Computed values

At the r2SCAN meta-GGA level, NiZrHfP (P2$_{1}$/m) shows an electrons per atom (filled shells, P 3p) of 3.8 and a band centre from the Fermi level (filled shells, P 3p) of -4.49 eV.

According to r2SCAN meta-GGA, Ag2MnInS4 (I-4) has a formation energy of -0.56 eV per atom.